Simulation summary

[scalar-relativistic ωB97M-V] free pair of neutral oxygen and tin atoms, head-on approach along the lowest potential curve found, at the stated c.m. energy (remark: not checked against measurements): distance of closest approach (at 1000 eV) = 0.4672 Å, distance of closest approach (at 3000 eV) = 0.3014 Å
[PBEsol (partly with r²SCAN force constants) + T-matrix and Boltzmann transport] β-Ga2O3 in C2/m, Ni on Ga's site, octahedral Ga site, charge -1, 2 unpaired electrons, no free-carrier scattering, 1e20 defects/cm³, averaged over directions (remark: the same calculation in r2SCAN missed its lab check on dopants that give free carriers; leaves out scattering by the defect's spin or reorientation): lattice thermal conductivity at 300 K (with only the defect's mass change) = 16.9 W/(m K)
[rev-vdW-DF2] parallel-stacked bilayer H-MoTe₂ sliding from AbA BcB to AbA CaC, with -1% biaxial strain applied, stacking notation starts at the bottom, capitals mark anions (remark: not checked against measurements; sensitive to the choice of valence shells): energy of a shear domain wall (Frenkel-Kontorova model) = 0.929 eV/nm, energy of a tensile domain wall (Frenkel-Kontorova model) = 1.482 eV/nm, width of a tensile domain wall (Frenkel-Kontorova model) = 5.48 nm
[LDA] wurtzite Al0.67Sc0.33N with Be on 2.08% of the cation sites and O on 2.08% of the anion sites, stress-free, one quasi-random Al31Sc16BeN47O cell: static permittivity perpendicular to c (at fixed strain) = 9.81, static permittivity along c (at fixed strain) = 14.03
[LDA] rutile-type TiO₂ with 1 Al and 1 Sb substituted on the Ti sublattice per 16-formula-unit cell, lowest arrangement found, stress-free, space group Fmm2, the ideal rutile cell's axes a ≤ b (remark: the same calculation in PBEsol on the r2SCAN+rVV10 structure missed its lab check): optical permittivity along a = 6.80, optical permittivity along b = 6.80, optical permittivity along c = 8.12
[scalar-relativistic CCSD(T)] free pair of neutral niobium and iodine atoms, zero of energy at infinitely separated atoms, lowest electronic state obtained (remark: not checked against measurements): interaction energy (0.35 Å apart) = 8452.7 eV, interaction energy (0.4 Å apart) = 5805.4 eV, interaction energy (0.45 Å apart) = 4173.1 eV, interaction energy (0.5 Å apart) = 3106.8 eV, interaction energy (0.6 Å apart) = 1794.8 eV, interaction energy (0.7 Å apart) = 1044.6 eV
[harmonic transition-state theory on rev-vdW-DF2] the reaction BH* → B* + H* on Mo(321) (remark: this method missed its lab check on barriers): log10 of the forward rate constant in s⁻¹ (200 °C) = 9.4, log10 of the forward rate constant in s⁻¹ (300 °C) = 10.1, log10 of the forward rate constant in s⁻¹ (400 °C) = 10.5, log10 of the backward rate constant in s⁻¹ (300 °C, per site at unit coverages) = 9.6
[HSE06] C (carbon) in Fd-3m, No. 227, In_{C} defect, charge-state-specific ground-state geometry: transition level above the valence band top at a hydrostatic volume change of -1.5% (0/-1) = 1.654 eV, transition level above the valence band top at a hydrostatic volume change of +1.5% (0/-1) = 1.623 eV, transition level above the valence band top at -2% biaxial strain in the (001) plane in the most favourable orientation (0/-1) = 1.609 eV, transition level above the valence band top at +2% biaxial strain in the (001) plane in the most favourable orientation (0/-1) = 1.438 eV, transition level above the valence band top at -1% strain under uniaxial stress along [110] in the most favourable orientation (0/-1) = 1.653 eV, transition level above the valence band top at +1% strain under uniaxial stress along [110] in the most favourable orientation (0/-1) = 1.605 eV